{"compound": "AuCu/SiGe (110) interface", "method": "DFT-r2SCAN", "interface energy [J/m^2]": 0.75}
{"compound": "Pd3B/Ga2AsSb (110) interface", "method": "DFT-r2SCAN", "interface energy [J/m^2]": -0.09}